We ran r2SCAN+rVV10 on the (10$\bar{1}$4) surface plane of L11 NiCu (R$\bar{3}$m) and found that its surface energy is 2.49 J/m².
When the (10$\bar{1}$0) surface plane of Re$_{3}$Pd (P6$_{3}$/mmc) is calculated with r2SCAN, the surface energy is 2.61 J/m².
We ran r2SCAN+rVV10 on the (010) surface plane of In$_{7}$WSe$_{20}$ (P1) and found that its surface energy is 0.18 J/m².
When the (114) surface of LiBa8Ag7Te8F8 (I-4m2) is calculated with r2SCAN+rVV10, the surface energy is 0.63 J/m².
When the (221) surface plane of Heusler Co$_{2}$TiSn is calculated with r2SCAN, the surface energy is 2.28 J/m².
We ran r2SCAN+rVV10 on the (103) surface of HfCd7Sb16 (I222) (remark: perhaps lowered by a distortion) and found that its surface energy is 0.45 J/m².
We ran PBEsol on the (101) surface plane of ZrPtSi (Pnma) and found that its surface energy is 2.32 J/m².
We ran r2SCAN on the (100) surface plane of Nb$_{48}$BeSi$_{15}$ (P1) and found that its surface energy is 2.54 J/m².